{"formula": "reaction RuCp2* + O* → Ru(cyclo[CCHCHCHCH])(Cp)* + OH* on Ru(10-15)", "xc": "RPBE//rev-vdW-DF2", "remark": "a lower minimum lies just before the saddle", "activation barrier from the separately adsorbed reactants [eV]": 1.23}